First-principles data

Si (space group Fd-3m), perfect screw dislocation, Burgers vector 1/2⟨110⟩, line along ⟨110⟩, lowest core structure found, dipole array with cores 19 Å apart by DFT-r2SCAN (remark: not checked against measurements) -> shortest Si-Si bond length at the dislocation core 2.28 Å, upper limit of the silicon–silicon bond lengths at the core 2.48 Å